NbW3Mo2C3 (space group P3m1) was studied in PBEsol+DMFT, where its largest local d moment surviving at long times in the paramagnet equals 0.069 Bohr magnetons and its largest equal-time local magnetic moment of any d shell equals 1.748 Bohr magnetons.
Within DFT-r2SCAN, Ta2Ir2AlSb (space group I-42d) is found to have a computed E_gap of 0.81 eV.
Within HSE12, a thin film exposing the (101) face of Sr2YCu3O6 (~11 Å thick, indexed on the ordered crystal's axes, outermost Cu replaced by Zn) (remark: doubtful: this k-mesh is coarse for a metal) is found to have a workfunction of 3.21 eV.
Substitutional Pb on the Al site (site 1 of 2) in D022 titanium trialuminide (1 out of 27) was studied in DFT-PBEsol, where its average DOS within approximately ±0.4 eV of the Fermi level equals 0.430 states/eV per atom.